| Compound | System | Method | Remark | H-C distance at the transition state (a bond that the reaction forms) [Å] | Ru-O distance at the transition state (a bond that the reaction forms) [Å] | O-H distance at the transition state (a bond that the reaction breaks) [Å] | Lower bound on the transition state's imaginary frequency [cm-1] |
|---|---|---|---|---|---|---|---|
| methylated amorphous SiO2 as a model for SiOCH, with 2.8 Si–CH3 nm⁻² and 1.4 OH nm⁻² | reaction O-H* + Ru(cymene)(chd) → O-Ru(chd)(cymene·H)* (Ru(cymene)(chd) = (1,3-cyclohexadiene)(p-cymene)ruthenium), 1.45 nm² cell | r2SCAN+rVV10 | one patch of a glass that a learned potential made; the slab may have a lower form | 1.38 | 2.23 | 1.25 | 1194 |